Crystal; Space group; System; Functional; Remark; Result
monoclinic HfO2; P21/c; Sn on Hf's site next to Ti on Hf's site, charge -1, spin 1/2, about C1 symmetry, nucleus: Ti with 7 O at 2.02 to 2.28 Å, part of the defect and with the most spin; DD-PBE0 on HSE06 geometries; "transition-metal guests' couplings missed their lab check; much of the isotropic part may be the PAW potential's error; the orbital term is left out, and may be large"; isotropic part of the ⁴⁷Ti hyperfine tensor 42.0 MHz
anatase titania; I4₁/amd; H-Y pair (Hᵢ–Y_{Ti}), charge +1, spin 1/2, about Cs symmetry, nucleus: Ti with 6 O at 1.83 to 2.13 Å, 2.13 Å from the atom with the most spin; PBEsol on HSE06 geometries; a lower, rearranged state exists; "isotropic part of the ⁴⁷Ti hyperfine tensor 2.33 MHz; ⁴⁷Ti anisotropic hyperfine coupling b (A∥ = a + 2b) -0.09 MHz; ⁴⁷Ti quadrupolar coupling constant 26.3 MHz; spin-up minus spin-down electron count in the atom's Voronoi cell -0.018 electrons"
antiferrodistortive strontium titanium oxide; -; Au-for-Ti substitution, charge 0, spin 1/2, about C1 symmetry, nucleus: Ti with 6 O at 1.83 to 2.02 Å, 3.95 Å from the atom with the most spin; PBEsol on HSE06 geometries; "hardly checked against measurements for such a metal; this charge is never the stable one; some of the distortion may be the host's own"; "isotropic part of the ⁴⁷Ti hyperfine tensor -11.5 MHz; ⁴⁷Ti anisotropic hyperfine coupling b (A∥ = a + 2b) -2.52 MHz"